First-principles data

(-111) facet of monoclinic HfO2 with an added HF loading of 1.5 per nm² on the formerly bare surface, recoil ejection of F from the surface, kick along the outward normal to the F atom, which has 1 F-Hf bond to the surface and lies 0.07 Å below the highest atom, 1.31 nm² cell at 0 K
functional: r²SCAN+rVV10 on r²SCAN geometries
remark: not checked against measurements
energy to remove a neutral F atom to infinity without relaxation: 7.30 eV

elementary step CH2NH* + * → CH2N* + H* on Ni2Al3(10-11) with Al termination
functional: optB88-vdW//rev-vdW-DF2
remark: the same calculation in rev-vdW-DF2 missed its lab check; the surface itself rearranges
E_a from the adsorbed reactant: 1.60 eV
TS energy vs. gas-phase reactant: -1.08 eV